Computed values

Task: estimate the r²SCAN result for BaZn(CO₃)F₂ (P6₃/m).
Answer: calculated Eg 5.78 eV

Q: What does the study of a defect (r²SCAN+rVV10, against HSE06's band edges) give for the H interstitial (Hᵢ) in HgIn₄As₄Se (R3m)?
A: The ΔEf of the defect at midgap under optimal growth conditions for its formation is 1.06 eV.

Task: estimate the r²SCAN+rVV10 result for NbV₂Te₆ (C2/m).
Answer: magnetic moment per atom 0.00 Bohr magnetons per atom

Q: What does G0W0 from r²SCAN (with r²SCAN's spin-orbit coupling added) give for Zn2GaPN4 (I-4)?
A: The calculated G0W0+SOC direct band gap is 4.67 eV and the calculated G0W0+SOC direct–fundamental gap difference is 0.55 eV.

Q: What does r²SCAN give for Mg₃CuGa₃ (C2/m)?
A: The calculated Eg is 0.00 eV.

Q: What does r²SCAN+rVV10 give for ZrV₂C (Cmmm)?
A: The average volume per atom is 13.8 Å^3/atom.

Task: estimate the r²SCAN result for Fe7Ga3 (R-3m).
Answer: density ρ 8.09 g/cc, formation energy ΔEcp relative to the most competing phases 72 meV per atom, E_coh 4.17 eV atom⁻¹ and DOS at the Fermi level 0.91 per eV per atom

Q: What does r²SCAN give for Sc₁₁Ru₄ (Fm3̄m)?
A: The magnetic moment per atom is 0.00 Bohr magnetons per atom.

Task: estimate the r²SCAN result for YNiCu (Cmcm).
Answer: calculated Eg 0.00 eV

Q: What does r²SCAN give for the (110) face of Na₁₅Sn₄ (I4̄3d) (remark: on the second side of (110), O next to Na, H to Sn)?
A: The final-state energy for H₂O dissociation onto adjacent sites (r2SCAN) is -1.63 eV.

Q: What does r²SCAN give for Y3Ni2Cu9 (Immm) (remark: −2.14 eV and −2.48 eV on other faces)?
A: The DFT-r2SCAN adsorption energy of atomic chlorine is -2.82 eV.

Task: estimate the r²SCAN+D4 result for HfTeSe (P2₁/m).
Answer: interlayer sliding barrier 2.23 meV Å⁻² and interlayer sliding barrier (at the harder gap if there are two) 2.23 meV Å⁻²

Task: estimate the r²SCAN result for the (11̄0) face of CoTi₇(CO₃)₁₆ (P1̄) (remark: may be polar).
Answer: surface formation energy 0.56 J/m²

Q: What does GGA-PBEsol give for the (100) face of Sc₃SnC (Pm3̄m)?
A: The surface formation energy is 1.46 J/m².

Task: estimate the r²SCANh result for InAl₁₅C₈S₈ (C2).
Answer: calculated Eg 2.60 eV

Task: estimate the a fit to the RPA's screening (on r²SCAN's bands) result for CdGeO₃ ilmenite (R3̄).
Answer: inverse screening length 1.46 Å⁻¹

Q: What does r²SCAN+rVV10 give for CePdIn₄ (Cmcm)?
A: The average volume per atom is 23.4 Å^3/atom.

Q: What does r²SCAN give for Hf₄FeSn₂ (I4/mcm)?
A: The density ρ is 10.88 g/cc, the formation energy ΔEcp relative to the most competing phases is 141 meV per atom, the E_coh is 5.48 eV atom⁻¹ and the DOS at the Fermi level is 0.50 per eV per atom.

Task: estimate the r²SCAN result for Y₈N₇ (Fm3̄m).
Answer: average volume per atom 15.8 Å^3/atom

Q: What does r²SCAN give for the (101̄1) face of Th2Zn17-type Y₂Co₁₇ (slab: large)?
A: The DFT-r2SCAN adsorption energy of atomic sulfur is -2.77 eV.

Task: estimate the r²SCAN+rVV10 result for Pd₃Se₄ (R3̄m).
Answer: formation enthalpy -0.28 eV atom⁻¹

Q: What does r²SCAN+U give for LaYTi₂O₆ (Pmc2₁)?
A: The G-modulus is 68 GPa and the Young modulus is 181 GPa.

Task: estimate the HSE06 result for KCu₂NbSe₄ (Ama2).
Answer: calculated direct band gap 2.29 eV

Task: estimate the GGA-PBEsol result for the (21-30) surface of Ta2V3Si (P63/mmc).
Answer: work function 4.01 eV

Task: estimate the an optimally tuned hybrid with spin-orbit coupling result for ThGeO₄ (I4₁/a).
Answer: calculated Eg 6.92 eV

Q: What does r²SCAN give for Mn₂Fe₃Co₆Ge (Immm)?
A: The bulk elastic modulus is 209 GPa.

Task: estimate the r²SCAN result for Ca₃CoC₄ (C2/m).
Answer: density ρ 3.11 g/cc, formation energy ΔEcp relative to the most competing phases 94 meV per atom, E_coh 5.32 eV atom⁻¹ and DOS at the Fermi level 0.23 per eV per atom

Q: What does r²SCAN+rVV10 give for YMg₆Zr (P4/mmm)?
A: The highest magnetic moment on any atom is 1.15 μ_B, the μ0M is 0.00 T and the magnitude of the spin polarisation P at the Fermi energy is 0.00 %.

Q: What does r²SCAN give for TiFeSb (F-43m)?
A: The formation enthalpy is -0.36 eV atom⁻¹.

Task: estimate the r²SCAN result for AgZnGaSe₃ (Cc).
Answer: average volume per atom 24.2 Å^3/atom

Task: estimate the r²SCAN+rVV10 result for the (100) surface of MgZn3Se4 (P-43m).
Answer: surface formation energy 0.68 J/m²

Task: estimate the HSE06 result for Ag2ZnGeTe4 (I-4).
Answer: calculated direct band gap 0.88 eV and calculated SOC-corrected band gap 0.66 eV